Computed values

Calculations on thermal ALD of Cu on Cu(111) from [CuI]3, then SiH(CH3)3 (doses: 10 Pa for 2 s then 100 Pa for 10 s, with 5 s purges) with a mean-field microkinetic model on optB88-vdW//rev-vdW-DF2 (worse than guessing on published processes) (remark: this model missed its lab check; growth may be false or begin too cold, as the functionals may put it too far downhill) yield a T_low of the atomic layer deposition window, scanned from 50 to 400 °C of 75 °C and a maximum deposition temperature within the ALD window, scanned from 50 to 400 °C of 375 °C.